DFT results

Q: What does rev-vdW-DF2 give for the band of the antisymmetric Si-H stretch of SiH2 bonded to Ge and Si (one mode per cell) at the reacting site after the step Si2H6(g) → Si2H5* + H* (at the two atoms of one dimer (bare Si and bare Ge)) on Si(001)-(2×1) surface terminated with hydrogen except at the reaction site (simulation cell of 2.4 nm²) (remark: the product may have lower forms)?
A: The harmonic normal-mode frequency is 2124 cm^-1.

Task: estimate the PBEsol result for the band of the O-H stretch of OH bonded to Hf and Si (one mode per cell) at the reacting site after the step O-HfCl3* + NH3 → O-HfCl2(NH2)* + HCl (earlier: HfCl4 binds at O-H and loses Cl as HCl) on alpha-cristobalite SiO2 (101) surface carrying 4.9 × 10¹⁴ single silanols/cm² (simulation cell of 1.6 nm²) (remark: such values missed their lab check in r2SCAN+rVV10; the product may have lower forms).
Answer: harmonic normal-mode frequency 3515 cm^-1

Q: What does r²SCAN+rVV10 give for the band of the N-H stretch of hydrogen-bonded NH bonded to two Si (2 modes per cell) at the reacting site after the step N-H* + SiMe2(NMe2)2 → N-SiMe2(NMe2)* + HNMe2 on (0001)-oriented β-Si3N4 with 6.0 NH2 and 6.0 NH surface species per nm² (simulation cell of 1.5 nm²) (remark: such values missed their lab check in r2SCAN+rVV10; the product may have lower forms)?
A: The ω_harm (intensity-weighted mean) is 3326 cm^-1 and the harmonic frequency ω of the deuterated analog (D for H) is 2430 cm^-1.

Task: estimate the r2SCAN result for the H(i)-O(i) associate in monoclinic HfO2 (charge -1, C1 symmetry, local vibrational mode: the 2nd highest of 3, a bend or wag of H across its bond to O).
Answer: mode frequency (harmonic) 1021 cm^-1 and ω_harm (¹⁶O→¹⁸O at defect O) 1020 cm^-1